First-principles data

At the DFT-r2SCAN level, the (1 1 -3) facet of Sr2NdRuO6 (space group Pc) shows an E_surf of 1.08 J/m².
According to DFT-r2SCAN, the (1 1 1) facet of fcc Ir (space group Fm-3m) has an E_surf of 2.53 J/m².
According to DFT-r2SCAN, the (0 0 1) facet of TaMn2Pt9 (space group P4/mmm) has an E_surf of 2.11 J/m².
At the DFT-r2SCAN level, the (211) surface of Ta2Be (space group I4/mcm) shows an E_surf of 2.90 J/m².
At the DFT-r2SCAN level, the (01-12) facet of Ag6VF12 (space group R-3) shows an E_surf of 0.30 J/m².
At the DFT-r2SCAN level, the (3 0 1) facet of CaCu3Rh4O12 (space group Im-3) shows an E_surf of 1.54 J/m².
According to r2SCAN+rVV10, the (1 0 1) facet of Ho(TeO3)Cl (space group Pnma) has an E_surf of 0.65 J/m².
At the DFT-r2SCAN level, the (11-21) facet of ScRuGe (space group P-62m) shows an E_surf of 1.80 J/m².
At the DFT-r2SCAN level, the (21-34) facet of Ca3TeO6 (space group R-3) shows an E_surf of 1.18 J/m².
At the DFT-r2SCAN level, the (11-22) facet of LaNi4Ga (space group P-6m2) (spin polarization neglected) shows an E_surf of 1.64 J/m².
According to DFT-r2SCAN, the (1 1 3) facet of Mg2AgIn8 (space group P4/mmm) has an E_surf of 0.42 J/m².
According to DFT-r2SCAN, the (1 0 2) facet of LiCaBi (space group Pnma) has an E_surf of 0.65 J/m².
At the DFT-r2SCAN level, the (0 0 1) facet of Ra4Hf3O10 (space group I4/mmm) shows an E_surf of 0.42 J/m².
At the DFT-r2SCAN level, the (1 1 -1) facet of Ag4HgGe2S7 (space group Cc) shows an E_surf of 0.27 J/m².
At the DFT-r2SCAN level, the (0 1 0) facet of AlAsO3 (space group Pnma) shows an E_surf of 0.17 J/m².
At the r2SCAN+U+rVV10 level, the (0 0 1) facet of MnVOF5·4H2O (space group P21) shows an E_surf of 0.34 J/m².
According to DFT-r2SCAN, the (2 1 1) facet of fcc Hg has an E_surf of 0.12 J/m².
According to r2SCAN+U, the (22-1) surface of CaVSi2O6 (space group C2/c) has an E_surf of 1.19 J/m².
According to DFT-r2SCAN, the (010) surface of TaFeB3 (space group Cmcm) has an E_surf of 2.21 J/m².
According to DFT-r2SCAN, the (1 0 0) facet of Zn3MnSe4 (space group P-43m) has an E_surf of 0.55 J/m².
According to DFT-r2SCAN, the (3 3 1) facet of Ta3Al2Si4 (space group Fddd) has an E_surf of 2.15 J/m².
At the DFT-r2SCAN level, the (1 1 0) facet of Zr23S32 (space group P1) shows an E_surf of 0.68 J/m².
At the DFT-r2SCAN level, the (1 0 0) facet of Na2Bi4O7 (space group C2/c) shows an E_surf of 0.27 J/m².
At the DFT-r2SCAN level, the (101) surface of ZrNbP (space group Pnma) shows an E_surf of 2.10 J/m².
According to DFT-r2SCAN, the (2 1 1) facet of Ni2Zn3Si (space group Fd-3m) (spin polarization neglected) has an E_surf of 1.61 J/m².
According to DFT-r2SCAN, the (1 1 2) facet of TaAs (space group I41md) has an E_surf of 2.01 J/m².
At the DFT-r2SCAN level, the (1 0 -3) facet of Ti4Sn (space group P21/m) shows an E_surf of 1.63 J/m².
At the DFT-r2SCAN level, the (11-20) surface of Ba3Cr2MoO9 (space group P63/mmc) shows an E_surf of 1.16 J/m².
At the DFT-r2SCAN level, the (1 0 5) facet of SmRh2Ge2 (space group I4/mmm) shows an E_surf of 1.38 J/m².
According to r2SCAN+rVV10, the (0 1 2) facet of Rb2Sb4S7 (space group P-1) (remark: perhaps lowered by a distortion) has an E_surf of 0.27 J/m².
According to DFT-r2SCAN, the (1 0 0) facet of Fe6Ge5 (space group C2/m) (remark: perhaps lowered by a distortion) has an E_surf of 1.24 J/m².
At the DFT-r2SCAN level, the (3 1 1) facet of MgSc2S4 (space group Fd-3m) shows an E_surf of 0.81 J/m².